{"compound": "bixbyite In2O3", "space_group": "Ia-3", "system": "Bi on In's site, in its lowest form at each charge", "method": "HSE06 hybrid DFT", "remark": "the supercell may bias an open shell's anisotropy; not checked against measurements", "slope of the formation energy with tensile biaxial strain in the (001) plane (charge +1, Fermi level at the valence band top, minimum over orientations) [meV/%]": -70, "slope of the formation energy with tensile biaxial strain in the (001) plane (charge +1, Fermi level at the valence band top, maximum over orientations) [meV/%]": -67, "slope of the formation energy with tensile strain under uniaxial stress along [110] (charge +1, Fermi level at the valence band top, minimum over orientations) [meV/%]": -27, "slope of the formation energy with tensile strain under uniaxial stress along [110] (charge +1, Fermi level at the valence band top, maximum over orientations) [meV/%]": -18}